DFT results

With r2SCAN ΔSCF on HSE06 geometries, we obtain for an Al atom (bonded to 4 O at 1.73 to 1.85 Å; 2.1 Å from the defect's centre; 5.1 Å into the amorphous Al2O3 from the interface) at an O vacancy (charge +2; 5.2 Å into the amorphous Al2O3 from the interface) in a stack of amorphous Al2O3 on amorphous In3GaZn2O8 (remark: atoms' shifts narrowly missed their lab check; one small model of the interface; includes a wider rearrangement of the stack; the frozen core made Al's shifts 12% off in test molecules; not converged with the cell's size) a change in the same atom's Al 2p binding energy on introducing the defect of 0.80 eV. With r2SCAN ΔSCF on HSE06 geometries, we obtain for an Al atom (bonded to 5 O at 1.77 to 2.09 Å; 4.6 Å from the defect's centre; 1.8 Å into the amorphous Al2O3 from the interface) at interstitial H (charge +1; 0.1 Å into the amorphous Al2O3 from the interface) in a stack of a-Al2O3 on a-SiO2 (remark: atoms' shifts narrowly missed their lab check; one small model of the interface; includes a wider rearrangement of the stack; the frozen core made Al's shifts 12% off in test molecules) a change in the same atom's Al 2p binding energy on introducing the defect of 0.60 eV. Calculations on a C_{O}-Ga_{Al} pair in alpha-Al2O3 (space group R-3c, rhombohedral) (charge +2, atom: Al with 5 O at 1.78 to 2.02 Å and 1 C at 2.05 Å, 2.0 Å from the defect) with PBEsol ΔSCF on r2SCAN geometries (remark: such values missed their lab check, which had only other elements) yield an Al 2p core-level shift (CLS) referenced to the ideal bulk crystal of 0.77 eV.